According to DD-PBE0 on HSE06 geometries, Sb on Ge's site next to a vacancy of Ge in diamond-cubic Ge (Fd-3m) (at the measured lattice, charge 0, spin 1/2, about Cs symmetry, nucleus: Ge with 3 Ge at 2.45 Å and 1 Sb at 2.66 Å, 6.06 Å from the atom with the most spin) (remark: the isotropic part lacks core polarization) has a ⁷³Ge Fermi contact hyperfine interaction of -12.0 MHz and a ⁷³Ge axial hyperfine parameter b (defined by A∥ = a + 2b) of -1.34 MHz.